{"formula": "AlN", "case": "substitutional Ge impurity at the Al site neighboring a H interstitial, charge +1, spin 1/2, about Cs symmetry, nucleus: Al with 4 N at 1.88 to 1.90 Å, 3.96 Å from the atom with the most spin", "xc": "DD-PBE0 on HSE06 geometries", "remark": "this charge is never the stable one; the isotropic part lacks core polarization", "²⁷Al isotropic hyperfine coupling constant [MHz]": 28.6, "²⁷Al dipolar hyperfine coupling b (A∥ = a_iso + 2b) [MHz]": 2.84}